First-principles data

ωB97M-V/SMD//B3LYP-D4 predicts that the aqueous cleavage of the Ge-Si bond of GeH3-SiH3 (a cluster model of SiGe) by F⁻ with NH4⁺ (3 further explicit waters, etchant at 1 mol/L, its parts already together, direct path with no adduct) (remark: this method missed its lab check; no saddle was found, so a constrained structure stands in for it) has a Gibbs energy of the first transition state relative to the separated reactants (Ge-F forms and Ge-Si breaks, 25 °C) of 160.1 kJ/mol and a Gibbs energy of the second transition state relative to the separated reactants (Ge-O forms, 25 °C) of 163.3 kJ/mol. DFT-HSE06 gives arsenic incorporated on the aluminum sublattice in w-AlN (total spin moment of 1 μB in the -1 charge state and 0 μB in the -2 charge state) (remark: one charge is never the lowest (negative U); such energies were too low in their lab check) a vertical emission energy if radiative (electron capture at charge -1) of 0.11 eV, a vertical photoionization energy (electron release from charge -2) of 2.03 eV, a vertical emission energy if radiative (hole capture at charge -2) of 3.57 eV and a vertical photoionization energy (hole release from charge -1) of 5.49 eV. PBEsol on r²SCAN geometries gives molybdenum incorporated on the tantalum sublattice in tetragonal Ta4N5 [I4/m] (remark: not checked against measurements) a solution energy (against bulk Mo and bulk Ta) of 1.77 eV. r²SCAN molecular dynamics gives one impact of a neutral 15 eV Ar atom on a-SiO2 with an areal Si-CH3 density of 4.1 per nm² (along the surface normal, aimed 0.1 Å off the midpoint of the widest opening between the top atoms, line of flight 1.83 Å from O 1.7 Å down and 1.53 Å from O 2.5 Å down from the top, substrate at 0 K) (remark: not checked against measurements; one trajectory, not a mean; a learned potential made the glass) an exit angle of the reflected Ar (from the normal) of 21 degrees and a scattering angle of the reflected Ar (from its incident direction) of 159 degrees.